Computed values

formula & symmetry & system & theory & workfunction [eV] \\
\hline
(10-10)-oriented trigonal Ti3CN2 surface & No. 164 & 7.8 Å thick film & PBEsol & 3.90 \\